a-InGaZnO4 (cooling rate 270 K/ps), O atom (bonded to 2 In and 1 Ga; 3.01 Å from the defect) at an O vacancy holding two H (charge 0; as two H on metals; the missing O was bonded to 2 In, 1 Ga and 1 Zn; nearest metals Ga at 1.8 Å, In at 2.2 Å, In at 2.3 Å, Zn at 2.3 Å and In at 3.6 Å) / HSE06 on r2SCAN geometries (remark: such values missed their lab check; a learned potential made the glass) / oxygen-17 quadrupolar coupling C_Q: 5.03 MHz